Simulation summary

Formula & Symmetry & Functional & Result & observed \\
\hline
KCr(C2O4)2·2H2O & C2/m & r2SCAN+U & calculated direct gap Eg^dir 3.71 eV & - \\
NpCe₃Sr₃N₈ & #166 & hybrid DFT (HSE06) & calculated direct gap Eg^dir 2.42 eV & - \\
C14H11N3O2S & P-1 & hybrid DFT (HSE06) & calculated direct gap Eg^dir 2.76 eV; calculated E_gap with SO coupling 2.76 eV & - \\
C₁₂H₈Cu₂N₄S₃ & #13 & hybrid DFT (HSE06) & calculated direct gap Eg^dir 2.47 eV; calculated E_gap with SO coupling 2.47 eV & - \\
AuCdRbS₂ & #13 & r2SCAN+rVV10 & calculated direct gap Eg^dir 2.79 eV; calculated E_gap with SO coupling 2.29 eV & AuCdRbS2 (orthorhombic): band gap = 2.81 eV \\
C₁₂H₁₆CdN₂O₁₀ & #2 & hybrid DFT (HSE06) & calculated direct gap Eg^dir 4.13 eV; calculated E_gap with SO coupling 4.00 eV & - \\
LuSb₂O₄Cl & #123 & hybrid DFT (HSE06) & calculated direct gap Eg^dir 2.45 eV; calculated E_gap with SO coupling 1.78 eV; calculated minimum direct band gap with spin-orbit coupling 2.42 eV & - \\
C15H16O5 & P-1 & hybrid DFT (HSE06) & calculated direct gap Eg^dir 3.51 eV; calculated E_gap with SO coupling 3.47 eV & - \\
La₄PN₂Te₂ & #12 & hybrid DFT (HSE06) & calculated direct gap Eg^dir 0.78 eV; calculated E_gap with SO coupling 0.71 eV & - \\
PuLiKO₃ & #11 & r2SCAN+U & calculated direct gap Eg^dir 1.51 eV; calculated E_gap with SO coupling 1.31 eV & - \\
C₄H₁₂Cl₂CuN₂₀ & #104 & r2SCAN+rVV10 & calculated direct gap Eg^dir 1.39 eV & - \\
Eu₂GeO₇C & #2 & hybrid DFT (HSE06) & calculated direct gap Eg^dir 2.81 eV & - \\
Hf2Ni2GaSb & I-42d & hybrid DFT (HSE06) & calculated direct gap Eg^dir 0.56 eV; calculated E_gap with SO coupling 0.49 eV; calculated minimum direct band gap with spin-orbit coupling 0.49 eV & - \\
RbPH2Cl8 & P-1 & r2SCAN+rVV10 & calculated direct gap Eg^dir 2.45 eV & - \\
Ba4In2O7 & Cmcm & r2SCAN+rVV10 & calculated direct gap Eg^dir 2.02 eV & - \\
Ba₂CuAs₂O₈ & #12 & hybrid DFT (HSE06) & calculated direct gap Eg^dir 4.27 eV & - \\